Task: estimate the revPBE result for CaCu5 in P6/mmm.
Answer: E_f -0.11 eV per atom

Q: What does DFT-PBEsol give for a neutral nitrogen-on-carbon antisite defect (site 2 of 3) in HfTi5C3N3 in Pm (24-atom host supercell)?
A: The density of states N(E) averaged over approximately EF ± 0.4 eV is 0.334 states/eV per atom.

Q: What does HSE06@PBE give for a neutral tellurium-on-germanium antisite defect in a sheet of GST124 (GeSb2Te4) (28-atom host supercell) (remark: doubtful)?
A: The ionization potential is 4.55 eV.

Task: estimate the DFT-r2SCAN result for EuGa4 in I4/mmm.
Answer: highest spin magnetic moment among all atomic sites 6.516 μB